Measurements on CaTiO3 (perovskite, Pnma) at ambient pressure find a band gap of 3.56 eV.
Q: What does DFT (LDA) give for cubic CaTiO3 [Pm-3m] (at 8 GPa)?
A: The calculated Eg is 1.86 eV.

As measured, GaN (P63mc) has a band gap of 3.39 eV (wurtzite, 298 K).
Task: estimate the GW (G0W0@PBEsol) result for wurtzite gallium nitride [P6_3mc].
Answer: calculated Eg 3.16 eV